Task: estimate the PBEsol result for TiGeN2O (Cc).
Answer: bulk modulus 83 GPa

Task: estimate the PET-OMAD-S (machine-learned potential) result for HfY2MgO6 (R-3).
Answer: bulk modulus 125 GPa

Q: What does PBEsol give for wurtzite BeO (P63mc)?
A: The bulk modulus is 217 GPa.
In the lab, it shows a bulk modulus of 220.1 GPa (adiabatic).

Q: What does MACE-MPA-0 (machine-learned potential) give for BiAlZn2O6 (R3)?
A: The bulk modulus is 147 GPa.